First-principles data

With r2SCAN+rVV10, we obtain for P21/c ZrO2 co-doped with 3.12% La on the cation sublattice and 1.56% F on the anion sublattice (zero pressure, one Zr31LaO63F SQS) (remark: not checked against measurements) a bulk modulus (Voigt–Reuss–Hill average) of 158 GPa and a shear modulus G (VRH) of 88 GPa.
With r²SCAN, we obtain for Mo interstitial in amorphous SiBCN with an H content of 8% (charge state +1, ground-state site in each structural model, averaged over models) (remark: this method missed its lab check; the glass is a bond-switching model; the guest binds to a flaw of the glass in some cells) a nearest-neighbour distance from Mo of 2.01 Å.
Calculations on acetylacetone (enol) adsorbed on fluorinated monoclinic HfO2(001), with 7.6 bridging F per nm² (molecular adsorption, coverage 0.95 nm⁻²) with RPA@PBEsol//r2SCAN+rVV10 (remark: not checked against measurements; one of several forms of this termination; the surface is metastable, as it has a lower form) yield an adsorption energy (negative if bound) of -1.38 eV.
With r2SCAN+rVV10//rev-vdW-DF2, we obtain for the reaction Ti(N(CH3)2)2(Cp)* → Ti(N(CH3)2)(Cp)* + N(CH3)2* on Si-terminated C49-TiSi2(021) (axes a < c < b) (remark: this method puts whole depositions too far uphill) a ΔE_rxn (species adsorbed separately) of -0.89 eV.
Calculations on an isolated ZnO(0001) slab of 3 cation planes built from the P6_3mc wurtzite phase (2 H⁺ on the negative surface balanced by as many OH⁻ on the positive surface, adsorbed in a 36 Å² (2×2) cell) with LDA on r2SCAN+rVV10 geometries (remark: not checked against measurements; sensitive to the arrangement of H) yield a vacuum level difference between the polar faces (positive minus negative) of -0.75 eV.
Calculations on Al(C2H5)F2* on γ-TiAl(110) with Al termination with optB88-vdW//rev-vdW-DF2 (remark: the same calculation in rev-vdW-DF2 missed its lab check) yield an adsorption energy E_ads (negative = bound) of -2.01 eV and an E_form using solid Al and CH4, HF and H2 gases as references of -3.56 eV.
Calculations on the gas-phase reaction Al(C2H5)2Cl → Al(C2H5)2 + Cl with a collision-limit estimate on ωB97M-V//PBE0-D3(BJ) with Lindemann falloff (remark: not checked against measurements) yield a log₁₀ k_ub (s⁻¹), upper bound at T = 300 °C and p(N2) = 100 Pa of -30.8.
Calculations on a Zn atom (bonded to 5 O; 2.73 Å from the defect) at interstitial H (charge -1; as H on metal; nearest metals In at 1.9 Å, In at 1.9 Å, In at 2.4 Å, Zn at 2.7 Å and In at 3.0 Å) in amorphous mixed oxide of indium, gallium and zinc in the atomic proportions 10:1:1 with r²SCAN (remark: not checked against measurements; a learned potential made the glass; usually not the lowest form at this charge; without the cell's charged background, about 0.2 eV higher per unit of positive charge; with the core hole its sign may differ) yield an initial-state chemical shift of the Zn 1s binding energy from its mean in the defect-free film of 0.04 eV and an initial-state ΔBE(Zn 1s) vs. the same atom without the defect of 0.12 eV.
Calculations on H2 adsorbed on a full inhibitor layer of trimethoxy(propyl)silane (bound by Si(nPr)(OMe)3 + H* → SiC5H13O2* + CH4O; 2.0 per nm²) on OH-terminated amorphous TiO2 (4.1 OH nm⁻²) (cell footprint 1.46 nm²) with optB88-vdW//r2SCAN+rVV10 (remark: r2SCAN+rVV10 missed its lab check on layers' densities and losses; one patch of a glass that a learned potential made) yield a molecular adsorption energy (negative if bound) of -0.10 eV.
With rev-vdW-DF2, we obtain for Ta(CH3O)N* + CH3O* formation from Ta(CH3O)2N* on the (10-11) plane of ε-TaN with a terminating N layer (remark: this method puts whole depositions too far uphill) a ΔE_rxn (species adsorbed separately) of 0.14 eV.
With r2SCAN-D4/SMD//B3LYP-D4, we obtain for the aqueous cleavage of the Zn-O bond of Zn(OH)(H2O)2-OSn(OH)3 (a cluster model of an oxide of In, Ga, Zn or Sn, such as IGZO or ITO) by F⁻ (3 additional explicit waters, etchant concentration 1 mol/L, via initial coordination of the entering group to the metal) (remark: this method missed its lab check; includes the metal's uptake of water; the metal may hold too few waters; forms with a further bridge, which can be much lower, were left out) a Gibbs free energy of the reactant complex relative to the separated reactants at 25 °C of -74.5 kJ mol⁻¹, a G(TS1) − G(separated reactants) for Zn–F formation at 25 °C of -52.1 kJ mol⁻¹, a Gibbs energy with respect to the infinitely separated reactants of the intermediate with the bond intact and a new group other than water coordinated to the metal at 25 °C of -106.9 kJ mol⁻¹, a ΔG_TS2 relative to the free reactants (Zn-O breaking, T = 25 °C) of -71.4 kJ mol⁻¹ and a relative free energy of the product complex (PC) at 25 °C, with the sum of the isolated reactants set to zero of -89.6 kJ mol⁻¹.
With r2SCAN with spin–orbit coupling + Boltzmann transport with a constant mean free path, we obtain for BaAu2In2 (Pnma) (r2SCAN structure, axes b < a < c) (remark: the same calculation in r2SCAN missed its lab check; so anisotropic that a polycrystal's value can lie far from the mean) an ordinary low-field Hall coefficient R_H for B ∥ a at 295 K (negative for electrons) of -0.528 ×10⁻¹⁰ m³/C, a low-field Hall coefficient R_0 for H ∥ b at T = 295 K of 6.75 ×10⁻¹⁰ m³/C, a low-field ordinary Hall coefficient R_H at 295 K for B ∥ c of 2.05 ×10⁻¹⁰ m³/C and a low-field ordinary Hall constant at 295 K, averaged over field directions (positive if hole-like) of 2.76 ×10⁻¹⁰ m³/C.
Calculations on interstitial N in alpha-quartz SiO2 (P3221) (net spin 0 μB at charge -1 and 1 μB at charge -2, in a metastable form at charge -1) with DD-r2SCAN (remark: a lower electronic state was found; one charge is never the lowest (negative U); one vibration describes it poorly; such values missed their lab check) yield a Huang–Rhys factor in charge state -1, starting from the geometry of charge state -2 of 120, an effective vibrational energy ħΩ of the charge -1 state along the -1/-2 configuration coordinate of 25 meV, an effective vibrational energy ħΩ of the charge -2 state along the -1/-2 configuration coordinate of 37 meV and an emission linewidth at 0 K for hole capture by the -2 charge state of 0.73 eV.
With r2SCAN+rVV10, we obtain for the reaction Ru(dmbd)(CO)3 → C9H9O3Ru* + H* (dissociative adsorption; dmbd = 2,3-dimethylbutadiene) on Pt(111), with a quarter layer of O in fcc hollows (2×2) (cell cross-section 1.07 nm² parallel to the surface) (remark: not checked against measurements; its electronic state is in doubt) an energy of the product relative to the separated reactants of -0.70 eV and a reaction energy at the most stable site found, from separated reactants to product of -1.65 eV.
With LAK on r2SCAN geometries, we obtain for an In atom (bonded to 6 O; to 5 O without the defect; 3.84 Å from the defect) at interstitial H (charge +1; as a hydroxyl; nearest metals Zn at 2.4 Å, Zn at 2.6 Å, In at 2.7 Å, In at 2.7 Å and In at 2.8 Å) in amorphous mixed oxide of indium, gallium and zinc in the atomic proportions 2:2:1 (remark: such values missed their lab check, which had only other elements; a learned potential made the glass) a C_Q(¹¹⁵In) of -268 MHz.
With LDA, we obtain for wurtzite GaN with Sc on 25% of the cation sites ((0001) film at +2% biaxial strain, one quasi-random Ga36Sc12N48 cell, uniform polarization reversal through the layered hexagonal structure) a c-axis spontaneous polarization, half the polarization change on switching of 113.3 μC/cm².
Calculations on an O atom (in a molecule with no bond to the surface; bonded to H and C; donating an H bond to O) of intact adsorbed acetic acid on hydroxylated α-Al2O3(0001), with 15.3 bridging OH per nm² (coverage 0.73 per nm²) with PBEsol ΔSCF on r2SCAN+rVV10 geometries yield an O 1s BE (vs. E_vac of the adsorbate-free surface, one-point calibration to experiment) of 537.56 eV and an O 1s binding energy shift relative to the substrate peak of 3.22 eV.
Calculations on the C40 TaSi2(0001) / 7 atomic planes of N-terminated rock-salt TiN(111) / C40 TaSi2(0001) junction (listed from the bottom up, matched at 3:7:3 surface cells, strained by up to 3%, each crystal's close-packed rows turned from the last one's by 17° then 17°) with PBEsol + Landauer transport (remark: the same calculation in r2SCAN missed its lab check on sharp joins of pure metals; an idealized interface) yield a specific resistance (resistance × area) of 5.73 fΩ m², an average electron reflection coefficient of 67.1 % and a Landauer–Büttiker conductance per unit area of 0.1172 ×10¹⁵ S/m².
With r2SCAN+rVV10, we obtain for OH adsorbed at the bare (110) facet of GaAs (molecular adsorption, coverage 0.74 nm⁻²) a distortion energy of the surface on adsorption of 1.12 eV, an adsorbate strain energy (distortion/interaction analysis) of 0.00 eV, an adsorbate-slab interaction energy, excluding deformation energies of -3.75 eV, an adsorption energy contribution from nonlocal vdW correlation of -0.08 eV, a change in zero-point energy upon adsorption of 0.12 eV and a highest harmonic vibrational frequency of the adsorbate of 3769 cm-1.
Calculations on orthorhombic Lu5Ni2In4 (Pbam, no. 55) (r2SCAN-optimized geometry with lattice parameters c < a < b) with PBEsol yield a Fermi velocity averaged over the Fermi surface of 3.97 ×10⁵ m/s.
Calculations on tetrakis(ethylmethylamido)hafnium adsorbed on a full inhibitor layer of acetylacetone (enol) (bound by Hacac + NH2* → C5H7O2* + NH3; 3.4 per nm²), less one molecule per cell, on amorphous Si3N4 with 4.3 NH2 and 4.3 NH per nm² (1.16 nm² cell) with r2SCAN+rVV10 (remark: crowded by its periodic images; one patch of a glass that a learned potential made; the slab has a lower form) yield a shortest hafnium–oxygen distance, from the molecule to an inhibitor of 2.30 Å, a height of the precursor's Hf relative to the undisturbed layer's topmost non-H atom of 2.4 Å and a q_Bader of the adsorbed molecule of 0.01 e.
Calculations on the reaction 1/2 Br2(g) → Br(surface) on RuAl(110) + 4.0 Br/nm² (adsorbed on the bare surface) (simulation cell with a 1.00 nm² cross-section parallel to the surface) with r2SCAN+rVV10 (remark: this method missed its lab check; r2SCAN+rVV10's magnetism here may be an artefact) yield an average reaction energy from zero to this coverage of -2.42 eV and a mean energy change of the reaction on going from 1.0 nm⁻² to this coverage of -2.44 eV.
Calculations on CNC(CH3)NCO(ads) → CH3C(N)NC(ads) + CO(ads) on Ir(111) with harmonic transition-state theory on RPBE//rev-vdW-DF2 yield a log10 k_fwd (s⁻¹) at 200 °C of 7.9, a log10 k_fwd (s⁻¹) at 300 °C of 9.0, a log10 k_fwd (s⁻¹) at 400 °C of 9.8 and a log10 of the backward rate constant in site⁻¹ s⁻¹ at 300 °C and unit coverages of 4.7.
Calculations on gaseous AlBr (name: aluminium monobromide) with PBE0-D3(BJ)//ωB97X-D3(BJ) yield an IP_vert of 9.03 eV and an adiabatic IE of 8.95 eV.
With harmonic transition-state theory on RPBE//rev-vdW-DF2, we obtain for the reaction SiO* → O* + Si* on Ru/Si-terminated CsCl-type RuSi(110) a log10 of the backward rate constant in site⁻¹ s⁻¹ at 300 °C and unit coverages of 9.3 and a log10 of the reactive uptake coefficient per gas-surface collision at T = 300 °C of -0.5.
Calculations on the elementary step MoCl5* + B* → MoCl4* + BCl* on Mo(111) with optB88-vdW//rev-vdW-DF2 (remark: this method puts whole depositions too far uphill) yield a ΔE_rxn (species adsorbed separately) of 0.03 eV.
Calculations on the aqueous-phase reaction in which the ClO⁻ anion oxidizes the Si-H bond of a Si(SiH3)3-H cluster used to model silicon (reactants plus 3 explicit H2O, etchant conc. 1 M, multistep oxidative route) with DLPNO-CCSD(T)/CBS//B3LYP-D4 plus ωB97M-V/SMD solvation (remark: this method missed its lab check) yield a Gibbs free energy of activation ΔG‡ at 25 °C for the greatest climb from the reactants or any previously reached minimum of 92.5 kJ mol⁻¹ and a log10 of the reaction rate per bond in 1/s from the Eyring equation at 25 °C with 1 M etchant of -3.4.
Calculations on WO2Br2(ads) → WO2Br(ads) + Br(ads) on the W(110) surface with rev-vdW-DF2 (remark: this method missed its lab check; a bond is so stretched that an adsorbate may be little more than its pieces) yield an E_a from the adsorbed reactant of 0.36 eV.
With r2SCAN+rVV10, we obtain for CF4 adsorbed on TiN(111) with a full monolayer of O at the next N lattice sites and 1/3 ML H bonded to the O (molecular adsorption, coverage 1.08 nm⁻²) (remark: an idealized termination) a distortion energy of the surface on adsorption of 0.00 eV, an adsorbate strain energy (distortion/interaction analysis) of 0.00 eV, an adsorbate-slab interaction energy, excluding deformation energies of -0.29 eV, an adsorption energy contribution from nonlocal vdW correlation of -0.18 eV, a change in zero-point energy upon adsorption of 0.01 eV and a highest harmonic vibrational frequency of the adsorbate of 1229 cm-1.
With LAK on r2SCAN geometries, we obtain for an O atom (bonded to 2 Ga and 2 Zn; 2.73 Å from the defect) at interstitial H (charge +1; as a hydroxyl; nearest metals Zn at 2.3 Å, In at 2.5 Å, Zn at 2.6 Å, Ga at 2.6 Å and Zn at 2.8 Å) in amorphous InGaZnO4 (remark: such values missed their lab check; a learned potential made the glass) a ¹⁷O quadrupolar coupling constant C_Q of -4.12 MHz.
With PBEsol + Boltzmann transport with a constant relaxation time, we obtain for monoclinic Ta2Te3 (C2/m, no. 12) (crystal structure from r²SCAN, cell edges b, c, a in order of increasing length) (remark: the same calculation in r2SCAN missed its lab check on Hall coefficients for a constant mean free path; without dispersion, so weakly bound layers or chains may lie too far apart; so anisotropic that a polycrystal's value can lie far from the mean) a low-field ordinary Hall constant at 295 K, averaged over field directions (positive if hole-like) of -10.5 ×10⁻¹⁰ m³/C.
Calculations on Hf(N(CH3)2)3(NH3) adsorbed on Hf/N-terminated HfN(100) with r2SCAN+rVV10//rev-vdW-DF2 (remark: the same calculation in rev-vdW-DF2 missed its lab check; the program warned about an electronic state) yield an E_form using solid Hf and CH4, NH3 and H2 gases as references of 1.30 eV.